FeAsO₄ (C2, #5), neutral As-on-Fe antisite (As_Fe), 24-atom host supercell | PBEsol | mean outward relaxation of the nearest neighbours around the defect: -0.036 Å | maximum host-atom displacement: 0.675 Å